DFT results

compound  symmetry  method  formation energy from the elements [eV atom⁻¹]
CsKAgSb  Ama2, orthorhombic  GAM  -0.3